Task: estimate the GGA-PBEsol result for the (110) Pt$_{8}$V surface (I4/mmm) (thickness t = 11.7 Å).
Answer: density of states within about 0.2 eV of the Fermi energy 1.075 states/eV per atom

Q: What does r²SCAN give for the (101) Ga$_{2}$Ni$_{2}$Sr surface (I4/mmm) (thickness t = 11.5 Å)?
A: The WF is 4.20 eV.

Task: estimate the LDA result for the (110) surface of Sn3Te (P4/mmm) (6.1 Å film) (remark: doubtful).
Answer: WF 4.74 eV

Task: estimate the GGA-PBEsol result for a (100) film of NbW8 (about 10 Å thick).
Answer: unit cell dimension a 3.166 Å, length of lattice vector b 9.496 Å, mean nearest-neighbour distance 2.642 Å and height difference Δz between the highest and lowest atoms 7.802 Å

Q: What does r²SCAN give for AsBa$_{2}$Ni$_{2}$P$_{3}$V$_{2}$ (C2)?
A: The ρ$_{calc}$ is 5.516 g cm⁻³, the mean nearest-neighbour distance is 2.531 Å, the unit cell dimension a is 5.562 Å, the length of lattice vector b is 12.88 Å, the unit cell dimension c is 5.563 Å and the angle β between the conventional lattice vectors a and c is 90.03 degrees.

Task: estimate the GGA-PBEsol result for Co$_{2}$La$_{6}$N (C2/m).
Answer: formation energy from the elements -0.32 eV atom⁻¹

Q: What does PET-MAD-S 1.6 (machine-learned potential) give for BeCd$_{3}$Se$_{3}$Te (R3m)?
A: The Hill shear modulus is 20.02 GPa, the Hill-averaged Young's modulus is 53.01 GPa, the largest normal-mode wavenumber at the simulation cell's Brillouin-zone center is 415.6 1/cm, the enthalpy of mixing ΔH$_{mix}$ from the P$\bar{4}$3m end members BeCd$_{3}$Se$_{4}$ and BeCd$_{3}$Te$_{4}$ is 15.62 meV per atom, the Poisson's ratio from the Hill-averaged bulk and shear moduli is 0.324 and the polycrystalline longitudinal elastic wave velocity v$_{l}$ is 3.743 km s⁻¹.

Task: estimate the rVV10 result for neutral O at an interstitial site in Hf$_{2}$Se$_{3}$Te (C2/m) (24-atom host supercell).
Answer: density of states within about 0.4 eV of the Fermi energy 0.118 states/eV per atom

Task: estimate the r²SCAN result for V2Mo2Al3 (R-3m).
Answer: density of states within about 0.4 eV of the Fermi energy 0.587 states/eV per atom

Task: estimate the SCAN+rVV10 result for a neutral Te vacancy (site 4 of 7) in HfSeTe$_{7}$Zr$_{3}$ (Pm) (24-atom host supercell).
Answer: density of states within about 0.4 eV of the Fermi energy 0.400 states/eV per atom

Task: estimate the mBJ result for Ni incorporated on the Ag sublattice in Ag$_{3}$NaS$_{2}$ (Fd$\bar{3}$m) (1-in-12 replacement).
Answer: total spin magnetic moment of the cell 1 Bohr magnetons and maximum local spin moment 0.994 Bohr magnetons

Q: What does HSE12 give for the (11$\bar{2}$0) AuY$_{3}$Zn$_{2}$ surface (P$\bar{3}$m1) (thickness t = 12.5 Å)?
A: The WF is 3.58 eV.

Q: What does HSE give for a neutral Mg vacancy in AgCuIrMg$_{3}$Y$_{3}$ (P3) (relative to the pure elements, supercell of 27 atoms) (remark: doubtful: it includes the strain energy of another functional's geometry)?
A: The E$_{form}$ is 1.39 eV.

Q: What does r2SCAN+rVV10 give for Ga incorporated on the Fe sublattice (15-fold site) in eta-Fe$_{5}$Si$_{3}$ (1-in-20 replacement)?
A: The density of states within about 0.4 eV of the Fermi energy is 0.625 states/eV per atom, the spin polarization near the Fermi level is -54.21 % and the maximum local spin moment is 2.320 Bohr magnetons.

Task: estimate the GGA-PBEsol result for a (110) thin film of CuMoZr$_{2}$ (~7 Å thick).
Answer: unit cell dimension a 4.725 Å, length of lattice vector b 6.239 Å, mean nearest-neighbour distance 2.756 Å and height difference Δz between the highest and lowest atoms 4.685 Å

Q: What does GGA-PBEsol give for the (110) FeIrRuSi surface (F$\bar{4}$3m) (thickness t = 4.2 Å)?
A: The theoretical E$_{gap}$ is 0.00 eV.